DFT results

compound; symmetry; case; method; remark; result; measured
MnP-type PtSi; -; (1 0 0) facet, 5.7 Å film; GGA-PBE; -; γ_surf 1.44 J m-2; -
Zr2GaSb; Amm2; (010) surface, 3.9 Å film; GGA-PBEsol; -; "average nearest-neighbor distance ⟨d_NN⟩ 2.746 Å; extent of the slab's atomic coordinates along the surface normal 2.962 Å; shortest interatomic distance 2.655 Å"; -
MgAl2; P-3m1; -; vdW-DF-C09; -; "average DOS within approximately ±0.2 eV of the Fermi level 0.354 states/eV per atom; mean Fermi velocity ⟨v_F⟩ 11.76 10⁵ m/s"; -
PbGeSSe; Pmn2₁; (1 0 0) facet, 6.1 Å film; revTPSS; doubtful: it includes the strain energy of another functional's geometry; γ_surf 0.40 J m-2; -
InGaSb2; P3m1; (11-20) surface, 9.1 Å film; HSE03; -; E_vac − E_CBM 3.72 eV; -
Be₄TeSe₃; P4̄3m; -; GFN1-xTB (tight binding); -; cell volume per atom 18.2 Å3/atom; -
hexagonal close-packed Pb; -; (0001) facet, 17.5 Å film; optB88-vdW; -; γ_surf 0.42 J m-2; Pb (Fm-3m): mean surface energy 0.56 J/m² (generally measured just below the melting point)
titanium molybdenum silicide TiMoSi₂; Pmn2₁; (1 0 0) facet, 7.9 Å film; GGA-PBEsol; -; vacuum work function 4.37 eV; -